DFT results

HSE06 at r²SCAN's lattice gives barium at the hafnium position paired with nitrogen at the oxygen position in baddeleyite-type HfO2 (q = -1, 3-coordinate O site, point group C1) a bond length N-O (at the defect) of 1.481 Å. r2SCAN predicts that a nitrogen interstitial in alpha-quartz SiO2 in P3221, trigonal (C1 geometry, q = 0) has a bond length N-O (at the defect) of 1.317 Å and a net spin moment of 1 μB. RPBE at r²SCAN's lattice gives a nitrogen interstitial in beta-Ga2O3 in C2/m, monoclinic (C1 geometry, q = +2) a bond length N-O (the shortest at the defect) of 1.304 Å.